Simulation summary

Within r2SCAN + spin-orbit coupling, triclinic Na₆GaP₃ [P1̄, no. 2] is found to have a spin splitting of the valence band of 0.00 meV, a valence-band spin-splitting coefficient α of 0.00 eV Å, a spin-orbit-induced spin splitting in the conduction band of 0.00 meV and a SOC-induced spin-splitting parameter α (conduction band) of 0.00 eV Å.

orthorhombic KV₂O₄(IO₃)₃ [Ima2, no. 46] was studied in r2SCAN + spin-orbit coupling, where its spin splitting of the valence band equals 5 meV and its spin-orbit-induced spin splitting in the conduction band equals 0.00 meV.

triclinic C₇H₂₄NNaO₅S₂ [P1̄, no. 2] was studied in r2SCAN + spin-orbit coupling, where its spin splitting of the valence band equals 0.00 meV, its valence-band spin-splitting coefficient α equals 0.00 eV Å, its spin-orbit-induced spin splitting in the conduction band equals 0.00 meV and its SOC-induced spin-splitting parameter α (conduction band) equals 0.00 eV Å.

monoclinic Ba₆Sc₂Al₄O₁₅ [P2/c, no. 13] was studied in r2SCAN + spin-orbit coupling, where its spin splitting of the valence band equals 0.00 meV, its valence-band spin-splitting coefficient α equals 0.00 eV Å, its spin-orbit-induced spin splitting in the conduction band equals 0.00 meV and its SOC-induced spin-splitting parameter α (conduction band) equals 0.00 eV Å.

Within r2SCAN + spin-orbit coupling, C8H9BrOS [P-1] is found to have a spin splitting of the valence band of 0.00 meV, a valence-band spin-splitting coefficient α of 0.00 eV Å, a spin-orbit-induced spin splitting in the conduction band of 0.00 meV and a SOC-induced spin-splitting parameter α (conduction band) of 0.00 eV Å.

Na2Li3CuO4 [C2/m] was studied in r2SCAN + spin-orbit coupling, where its spin splitting of the valence band equals 0.00 meV, its valence-band spin-splitting coefficient α equals 0.00 eV Å, its spin-orbit-induced spin splitting in the conduction band equals 0.00 meV and its SOC-induced spin-splitting parameter α (conduction band) equals 0.00 eV Å.

Within r2SCAN + spin-orbit coupling, triclinic C₃₈H₃₀S₂ [P1̄, no. 2] is found to have a spin splitting of the valence band of 0.00 meV, a valence-band spin-splitting coefficient α of 0.00 eV Å, a spin-orbit-induced spin splitting in the conduction band of 0.00 meV and a SOC-induced spin-splitting parameter α (conduction band) of 0.00 eV Å.

Within r2SCAN + spin-orbit coupling, orthorhombic SiOF₂ [Pnna, no. 52] is found to have a spin splitting of the valence band of 0.00 meV, a valence-band spin-splitting coefficient α of 0.00 eV Å, a spin-orbit-induced spin splitting in the conduction band of 0.00 meV and a SOC-induced spin-splitting parameter α (conduction band) of 0.00 eV Å.

Within r2SCAN + spin-orbit coupling, orthorhombic Ca₇GeN₆ [Pbcn, no. 60] is found to have a spin splitting of the valence band of 0.00 meV, a valence-band spin-splitting coefficient α of 0.00 eV Å, a spin-orbit-induced spin splitting in the conduction band of 0.00 meV and a SOC-induced spin-splitting parameter α (conduction band) of 0.00 eV Å.

Within r2SCAN + spin-orbit coupling, triclinic C₁₂H₁₀ClN₃O₄ [P1̄, no. 2] is found to have a spin splitting of the valence band of 0.00 meV, a valence-band spin-splitting coefficient α of 0.00 eV Å, a spin-orbit-induced spin splitting in the conduction band of 0.00 meV and a SOC-induced spin-splitting parameter α (conduction band) of 0.00 eV Å.

monoclinic SrGeS₂ [C2/m, no. 12] was studied in r2SCAN + spin-orbit coupling, where its spin splitting of the valence band equals 0.00 meV, its valence-band spin-splitting coefficient α equals 0.00 eV Å, its spin-orbit-induced spin splitting in the conduction band equals 0.00 meV and its SOC-induced spin-splitting parameter α (conduction band) equals 0.00 eV Å.

Ra2InO3F [P4/nmm] was studied in r2SCAN + spin-orbit coupling, where its spin splitting of the valence band equals 0.00 meV, its valence-band spin-splitting coefficient α equals 0.00 eV Å, its spin-orbit-induced spin splitting in the conduction band equals 0.00 meV and its SOC-induced spin-splitting parameter α (conduction band) equals 0.00 eV Å.